First-principles data

| formula | symmetry | case | functional | remark | result |
|---|---|---|---|---|---|
| Al$_{3}$Hf | I4/mmm, No. 139 | TiAl3 prototype, Pearson symbol tI8 | PBEsol + non-self-consistent spin-orbit coupling on rescaled r2SCAN geometries | not checked against measurements | bulk ballistic conductance per unit area along [010] at 300 K 0.514 ×10¹⁵ S/m² |
| Ni | Fm$\bar{3}$m, No. 225 | - | r2SCAN on rescaled PBEsol geometries | not checked against measurements | bulk ballistic conductance per unit area along [1$\bar{1}$0] at 300 K 1.70 ×10¹⁵ S/m² |